Simulation summary

L12 Mn3Ge (space group Pm-3m) by SevenNet-0 (machine-learned potential) -> formation energy -0.1 eV atom⁻¹
BaLa$_{2}$Hg$_{3}$ intermetallic (space group P4/mmm) by DFT-LDA -> formation energy -0.6 eV atom⁻¹
In$_{5}$GaAs$_{6}$ (indium gallium arsenide) (space group P31m) by r2SCAN meta-GGA -> formation energy -0.4 eV atom⁻¹
KCa$_{2}$InCl$_{6}$ (potassium calcium indium chloride) (space group R3) by PET-MAD-S 1.6 (machine-learned potential) -> formation energy -2.3 eV atom⁻¹
Ga$_{5}$As$_{2}$Sb$_{3}$ (space group Imm2) by PET-OMat-S (machine-learned potential) -> formation energy -0.2 eV atom⁻¹
Ba$_{2}$Mg$_{2}$AlGa$_{5}$ intermetallic (space group C222) by r²SCAN+D3(BJ)-ATM -> formation energy -0.4 eV atom⁻¹
Zr$_{2}$TaRh intermetallic (space group P4/mmm) by DFT (PBEsol) -> formation energy -0.4 eV atom⁻¹
HfNb3C4 (space group Pm-3m) by DFT (PBEsol) -> formation energy -0.7 eV atom⁻¹
LaPdAu$_{2}$ intermetallic (space group R3m) by AM05 -> formation energy -0.6 eV atom⁻¹
InPS2Se2 (space group P1) by r2SCAN meta-GGA -> formation energy -0.4 eV atom⁻¹
La$_{3}$Ti$_{3}$Al$_{2}$C$_{2}$ (lanthanum titanium aluminum carbide) (space group Fmmm) by DFT (PBEsol) -> formation energy -0.2 eV atom⁻¹
Cd$_{2}$HgBe$_{2}$S$_{5}$ (cadmium mercury beryllium sulfide) (space group R3m) by GAM -> formation energy -0.3 eV atom⁻¹
Ti$_{3}$CuN$_{2}$ (titanium copper nitride) (space group P6$_{3}$/mmc) by PET-MAD-S 1.6 (machine-learned potential) -> formation energy -1.3 eV atom⁻¹
Ga5Al2P4As3 (space group R3m) by DFT (PBEsol) -> formation energy -0.4 eV atom⁻¹
W$_{2}$Nb$_{2}$GeSi$_{7}$ (space group P4mm) by r2SCAN meta-GGA -> formation energy -0.3 eV atom⁻¹
Co$_{4}$GaAlSn$_{2}$ intermetallic (space group Pmmm) by PET-OMat-S (machine-learned potential) -> formation energy -0.1 eV atom⁻¹
HgGaSe (space group P-6m2) by DFT (PBEsol) -> formation energy -0.3 eV atom⁻¹
vacancy-ordered double perovskite Rb2ZrCl6 (space group Fm-3m) by HSE06 hybrid DFT -> formation energy -2.1 eV atom⁻¹
K$_{2}$Na$_{2}$SiCN$_{4}$ (space group Cm) by DFT (PBEsol) -> formation energy -0.3 eV atom⁻¹
MgZn$_{2}$Se$_{2}$Te (space group Cmc2$_{1}$) by DFT (PBEsol) -> formation energy -0.7 eV atom⁻¹
Al$_{5}$PAsSb$_{3}$ (space group Imm2) by DFT (PBEsol) -> formation energy -0.2 eV atom⁻¹
Sn3Te2Se (space group R32) by r²SCAN+SOC -> formation energy -0.1 eV atom⁻¹
BaN6 (space group Fddd) by r²SCAN+D3(BJ) -> formation energy -0.3 eV atom⁻¹; vs measured: BaN6 (P21/m): formation enthalpy -22 kJ/mol
Hf$_{3}$NbC$_{4}$ (hafnium niobium carbide) (space group P4/mmm) by PET-MAD-S 1.6 (machine-learned potential) -> formation energy -1.0 eV atom⁻¹